Calculations on CaMgSn₂O₆ in Imm2 with GGA-PBEsol yield a volume per atom of 12.0 Å³/atom.
Calculations on RbKPdBr₄ in Pmmm with HSE yield a theoretical direct band gap of 2.637 eV.
Calculations on Ca₂AgAuP₂ in C2/m with optB88-vdW (remark: doubtful: it includes the strain energy of another functional's geometry) yield a formation enthalpy of -0.88 eV per atom.
With HSE, we obtain for SrPtZn in P63/mmc a volume per atom of 24.0 Å³/atom.
Calculations on Ba4SiGeO8 in Pmn21 (at 16 GPa) with HSE yield a lowest zone-centre optic mode frequency (negative when imaginary) of 69.25 cm-1.
With r²SCAN, we obtain for TaNi₆Sn in P4/mmm (+1% isotropic strain within the (110) plane) a length of lattice vector a of 3.671 angstrom, a unit-cell edge length c of 7.386 angstrom, a density ρ of 10.88 g cm⁻³, a nearest-neighbor distance averaged over all atoms of 2.559 angstrom, a distance from tin to the closest atom in its first coordination shell of 2.573 angstrom and a longest Sn–X distance (X = first-shell neighbor) of 2.654 angstrom.
Calculations on paramelaconite (Cu₄O₃) with r²SCAN yield a formation enthalpy of -0.64 eV per atom.
With HSE03, we obtain for Zr₈Co₂FeNi in P422 a volume per atom of 18.4 Å³/atom.